First-principles data

formula; symmetry; system; method; result
Ge3Si; Pmm2; -; HSE; "theoretical maximum gap around the Fermi energy 0.601 eV; theoretical electronic gap between occupied and empty levels 0.601 eV"
TiPd2Zn3; P4mm; -; HSE12s; "density of states within about 0.4 eV of the Fermi energy 0.339 states/eV per atom; electron spin polarization in an energy window around EF 5.67 %; maximum spin magnetic moment on a single atom 0.883 μ_B"
Sr2Ag3ZnAl4; P-4m2; Pb substituting for Al (site 1 of 3), 25% Pb; DFT-LDA; density of states within about 0.4 eV of the Fermi energy 0.449 states/eV per atom
RbBeCl3(010) slab; Cmc2_1; 20.6 Å thick film; r²SCAN; surface formation energy 0.11 J/m²
CuIrS2; P2_1/m; tin substitutional on iridium, on 1 of 8 sublattice sites; HSE; "theoretical maximum gap around the Fermi energy 1.494 eV; theoretical electronic gap between occupied and empty levels 0.000 eV"
NaGdSe2(11-20) slab; R-3m; 4.1 Å thick film; HSEsol; ionization potential (IP) 5.96 eV
La2Ni3Si2(001) slab; C2/m; 17.8 Å thick film; HSE12; work function Φ 3.56 eV
Pd2Au2AgCu2(001) slab; C2/m; 17.7 Å thick film; optB88-vdW; density of states within about 0.2 eV of the Fermi energy 0.310 states/eV per atom